DFT results

Within harmonic transition-state theory on RPBE//rev-vdW-DF2, loss of one Cl atom from adsorbed SiCl₂F₂ to the surface, forming SiClF₂* and Cl*, on Si-terminated TaSi₂(101̄2) is found to have a log10 of the backward rate constant in s⁻¹ (300 °C, per site at unit coverages) of -0.1 and a log10 of the reaction probability per collision from the gas (300 °C) of -14.0.
A Ga atom (bonded to 5 O; to 4 O without the defect; 3.25 Å from the defect) at interstitial H (charge +1; as a hydroxyl; nearest metals Zn at 2.5 Å, Zn at 2.5 Å, In at 2.7 Å, Zn at 2.7 Å and In at 3.0 Å) in amorphous mixed oxide of indium, gallium and zinc in the atomic proportions 2:1:3 was studied in HSE06 on r2SCAN geometries (remark: such values missed their lab check; a learned potential made the glass; the sign means little, as η is near 1), where its quadrupole coupling C_Q of ⁷¹Ga equals 12.8 MHz.